| Compound | Space group | Functional | Result |
|---|---|---|---|
| Mo3VS7Te | P3m1 | r2SCAN+D3(BJ) | electronic density of states near the Fermi level (within about 0.4 eV) 0.162 states/eV per atom; spin polarization near the Fermi level -33.92 %; maximum local spin moment 0.956 μB |
| Ir2VTa | I4mm | r²SCAN | electronic density of states near the Fermi level (within about 0.4 eV) 0.891 states/eV per atom |